DFT results

Formula, System, Functional, Remark, Isotropic ⁵³Cr hyperfine coupling a [MHz], Axial ⁵³Cr hyperfine coupling b (A∥ = a + 2b) [MHz]
4H-SiC, "substitutional Cr impurity at the Si site, 4H polytype, charge +1, spin 1/2, on the hexagonal site of Si, about C1 symmetry, nucleus: Cr with 4 C at 1.89 to 1.90 Å, part of the defect and with the most spin", DD-PBE0 on HSE06 geometries, "transition-metal guests' couplings missed their lab check; the orbital term is left out, and may be large", 16.5, 19.3
baddeleyite-type HfO2, "substitutional Cr impurity at the Hf site, charge -1, spin 3/2, about C1 symmetry, nucleus: Cr with 6 O at 1.92 to 2.23 Å, part of the defect and with the most spin", DD-PBE0 on HSE06 geometries, "transition-metal guests' couplings missed their lab check; the orbital term is left out, and may be large", 31.5, -1.21
Si-I, "Al–Cr defect pair (Al_Si–Cr_i), charge +1, spin 2, about Cs symmetry, nucleus: Cr with 1 Al at 2.48 Å and 9 Si at 2.53 to 2.83 Å, part of the defect and with the most spin", r2SCAN on HSE06 geometries, "transition-metal guests' couplings missed their lab check; the orbital term is left out, and may be large; in a test radical the isotropic part was over 25% off the all-electron value", 6.89, -2.37